DFT results

According to PBEsol, Sb2PCl in P3m1 (at 1.5 GPa) (remark: doubtful) has a density of states within about 0.4 eV of the Fermi level of 0.339 states/eV per atom. According to PBEsol, Co9NbTaTi in #99 ((001)-plane biaxial strain: +2%, cell clamped out of plane) has a density of states within about 0.4 eV of the Fermi level of 1.245 states/eV per atom. According to r2SCAN, In2BSb3 in #44 (-2.4% axial strain in the [001] direction) has a longest distance from B to its first shell of neighbours of 2.462 Å and a mean transverse strain of 0.820 %. At the PET-OMat-S (machine-learned potential) level, FeAg2O2 in #166 (remark: doubtful: it relaxed to a cell whose proportions differ from the given one's by over 8%; without LO-TO splitting) shows a top optical phonon of 568 cm⁻¹. According to PW91, NaKO in #216 has an energy of formation of -1.11 eV per atom. According to LDA, TlYTe2 in I4/mcm has a lowest optical phonon at the zone centre (negative if imaginary) of 24.32 cm⁻¹. At the RPBE level, CaMgF4 in Cmc21 shows a theoretical band gap of 6.99 eV. At the LDA level, ordered CdSe0.375Te0.625 in #6 (-1.2% axial strain in the [010] direction) shows a volume of 30.8 Å³ per atom.